Calculated properties

At the r2SCAN level, F on N's site with added H near the interface of Si3N4 on the polar faces of GaN (3.2 Å into the GaN from its (0001) gallium-face interface with Si3N4 (interface 1)) (remark: one site in one model; its depth differs with its charge; not checked against measurements) shows a H binding energy (positive if bound) relative to interstitial H 4.9 Å into GaN, Fermi level at the GaN VBM of -1.09 eV.